Calculated properties

Task: estimate the hybrid DFT (HSE06) result for rhombohedral CsTl2AsCl6 (R-3).
Answer: theoretical band gap 4.23 eV

Task: estimate the hybrid DFT (HSE06) result for orthorhombic CuCr2PuO8 (copper chromium plutonium oxide) (Cmmm).
Answer: theoretical band gap 0.82 eV

Q: What does hybrid DFT (HSE06) give for orthorhombic CdInCrO4 (cadmium indium chromium oxide) (Imma)?
A: The theoretical band gap is 2.88 eV.

Q: What does hybrid DFT (HSE06) give for rhombohedral Na2DyPuO6 (sodium dysprosium plutonium oxide) (R3) (remark: 4f levels left out)?
A: The theoretical band gap is 3.27 eV.

Q: What does hybrid DFT (HSE06) give for rhombohedral MgAg4Sb2 (magnesium silver antimonide) (R-3m)?
A: The theoretical band gap is 0.00 eV.

Task: estimate the hybrid DFT (HSE06) result for orthorhombic Rb3NaTe2 (rubidium sodium telluride) (Ibam).
Answer: theoretical band gap 2.66 eV

Task: estimate the hybrid DFT (HSE06) result for tetragonal Pb2MnCl6 (lead manganese chloride) (P4_2/mnm).
Answer: theoretical band gap 4.34 eV

Task: estimate the hybrid DFT (HSE06) result for monoclinic CuMg5Cl12 (copper magnesium chloride) (C2/m).
Answer: theoretical band gap 2.75 eV

Task: estimate the hybrid DFT (HSE06) result for KYb2F7 (Cmmm).
Answer: theoretical band gap 6.51 eV

Q: What does r2SCAN+rVV10 give for trigonal CsKZn2Sb2 (cesium potassium zinc antimonide) (P-3m1)?
A: The theoretical band gap is 0.93 eV.

Q: What does hybrid DFT (HSE06) give for CsNa2CeI6 (R3)?
A: The theoretical band gap is 4.19 eV.

Task: estimate the DFT (r2SCAN) result for orthorhombic Li2PdH5 (lithium palladium hydride) (Cmcm).
Answer: theoretical band gap 0.00 eV

Q: What does hybrid DFT (HSE06) give for Na2WF7 (C2/c)?
A: The theoretical band gap is 2.03 eV.

Q: What does hybrid DFT (HSE06) give for orthorhombic Eu5V3O7S6 (Pmmn)?
A: The theoretical band gap is 0.00 eV.

Task: estimate the hybrid DFT (HSE06) result for tetragonal BaAu2SnSi (barium gold tin silicide) (P4/nmm).
Answer: theoretical band gap 0.00 eV

Q: What does hybrid DFT (HSE06) give for monoclinic SiH2 (P2_1/m)?
A: The theoretical band gap is 4.40 eV.